Simulation summary

Crystal, Symmetry, Theory, B0 [GPa]
In3GaTeSe2S, Cm, SevenNet-0+D3(BJ) (machine-learned potential), 29
CsScTe2, P63/mmc, HSEsol, 34